Simulation summary

Within r²SCAN+U, Sr2CoNpO6 (space group P21/c) is found to have an absolute local spin moment on Co including SOC of 2.57 μ_B, an absolute local spin moment on Np including SOC of 1.06 μ_B and a net spin moment μ_S from a spin-orbit calculation of 3.95 μB per formula unit. CrSnSe3 (space group P21/m) was studied in r²SCAN+rVV10, where its highest spin moment in any atom-centred sphere equals 2.98 μ_B. Within r2SCAN meta-GGA, Co3Ni4Ir (space group C2/m) is found to have a NN Co–Ni separation of 2.46 Å and a NN Co–Ir separation of 2.50 Å. Ag7Ge (space group Fm-3m) was studied in r2SCAN meta-GGA, where its free-carrier plasma energy without interband screening equals 6.69 eV, its LSPR quality factor −ε′/ε″ (λ = 633 nm) equals 2.2, its solar absorptance at zero transmittance equals 19 %, its T_lum (film thickness 10 nm) equals 35 % and its average imaginary part of the interband relative permittivity (800–2500 nm) equals 50. Fr3Ca2I2Cl5 (space group I4/mmm) was studied in r²SCAN + SOC, where its valence-band spin splitting Δ_v equals 0.00 meV, its valence-band spin-splitting strength α_v equals 0.00 eV Å, its spin splitting Δ_CB equals 0.00 meV and its coefficient α of the linear-in-k spin splitting in the conduction band equals 0.00 eV Å. Li2AgAlF6 (space group R3) was studied in HSE06 hybrid DFT, where its calculated E_gap equals 5.38 eV. C12H6O2Br4 (space group C2) was studied in r²SCAN+rVV10, where its dE_g/dP equals -142 meV/GPa, its calculated derivative of the band gap with respect to ln V equals 1.96 eV, its calculated direct-gap volume deformation potential a_V equals 0.92 eV and its bulk modulus under hydrostatic loading equals 13.8 GPa. Sr2RhTiO6 (space group C2/m) was studied in r2SCAN meta-GGA, where its formation energy from the elements equals -2.66 eV per atom. Within r²SCAN+rVV10, KLiInCl5 (space group C2/c) is found to have an occupation n_3p per K atom of 6.0, a VBM-referenced center of mass of the occupied K 3p partial DOS of -10.95 eV, an occupation n_5s per In atom of 0.8, a VBM-referenced center of mass of the occupied In 5s partial DOS of -5.91 eV, an occupation n_5p per In atom of 1.4 and an occupation n_3p per Cl atom of 5.6. SrAg2Br4 (space group C2/m) was studied in r²SCAN+rVV10, where its hole effective mass at 6 degrees from the crystallographic a direction equals 1.6 m₀, its hole effective mass along the b axis equals 4.9 m₀ and its hole effective mass at 6° from the normal to the ab plane equals 6.9 m₀. Within r2SCAN meta-GGA, NiPdAs6 (space group C2/m) is found to have a NN Ni–As separation of 2.40 Å and a NN Pd–As separation of 2.49 Å. Rb6MnTe4 (space group P63mc) was studied in r²SCAN+rVV10, where its net spin moment equals 0.00 μ_B/atom.